DFT results

crystal & space group & case & theory & enthalpy of formation [eV per atom] \\
\hline
scandium ruthenium molybdenum oxide (ScRuMoO6) & C2, monoclinic & - & DFT (r2SCAN) & -2.26 \\
HgTeS3 & P21/c & - & DFT (r2SCAN) & -0.04 \\
ScAlSiO5 & P-1 & - & r²SCAN+rVV10 & -3.40 \\
platinum gallium oxide (PtGaO2) & R-3m, rhombohedral & - & DFT (r2SCAN) & -1.40 \\
aluminum titanium oxide (Al2Ti3O5) & P21/m, monoclinic & - & r²SCAN+U & -2.68 \\
C16TeS2 & P-1 & - & r²SCAN+rVV10 & 0.02 \\
cobalt aluminum sulfide (Co2Al2S5) & C2, monoclinic & - & DFT (r2SCAN) & -0.91 \\
Li3Fe4As3P & P4mm & - & DFT (r2SCAN) & -0.42 \\
MgNiGe3As4 & P63/mmc & - & r²SCAN+rVV10 & 0.12 \\
Cu2SiTe4Tl2 & Fmm2, orthorhombic & without spin polarization & r²SCAN+rVV10 & -0.19 \\
Ti3Si & P42/n & - & DFT (PBEsol) & -0.53 \\
copper ruthenium oxide (Cu2RuO6) & P-1, triclinic & - & DFT (r2SCAN) & -0.71 \\